Ba2CrNbS5O (space group I4mm) by LAK (remark: not the ground state; doubtful: it includes the strain energy of another functional's geometry) → energy of mixing from Ba2CrNbO6 and Ba2CrNbS6 in the Fm-3m structure 31.25 meV/atom